| Compound | Space group | System | Method | Remark | Computed electronic band gap [eV] |
|---|---|---|---|---|---|
| IrCoGe2 | Pmn21 | +2% uniaxial deformation along [010], cell otherwise fixed | HSE | doubtful: it relaxed to a cell whose proportions differ from the given one's by over 8% | 0.00 |
| CuRu2 | I4/mmm | - | vdW-DF-C09 | - | 0.00 |
| Al2PdIr2FeTi2 | P-4m2 | -1% (001) biaxial strain | HSE12s | - | 0.00 |
| InRbCsBr5 | Pmmm | - | PBEsol+D3(BJ) | - | 1.50 |
| Pt3FeB2 | Fmm2 | - | HSE | - | 0.00 |
| Y2PdNiAl4 | Amm2 | on the lattice of Y2PdAuAl4 | OFR2 | - | 0.00 |
| ordered RhAsSe0.75S0.25 | R3 | - | HSE | - | 1.60 |
| Ag4PtPd3 | C222 | - | GGA-PBEsol | - | 0.00 |
| MnPt3Ga2 | P-3m1 | - | HSE | not the ground state | 0.00 |
| Te2Se | P63mc | under 1.5 GPa | HISS | - | 0.79 |
| HfVC | Pmn21 | - | HSE | - | 0.00 |
| LaCaAsTe | R3m | - | TASK | - | 1.74 |